Computed values

exchange reaction TiH3F(g) + SiH4(g) → TiH4(g) + SiH3F(g) by ωB97X-D3(BJ) → length of the first reactant's titanium–fluorine bond undergoing reaction 1.74 angstrom, Mayer bond order in reactant 1 of the Ti–F bond involved in the reaction 1.00, q(Ti) (Hirshfeld, reactant 1) 0.62 e, length of the reacting Si–H bond in the second reactant 1.48 angstrom, second-reactant Mayer bond order for the Si–H bond that undergoes reaction 0.96, q_Hirshfeld(Si) in reactant 2 0.29 e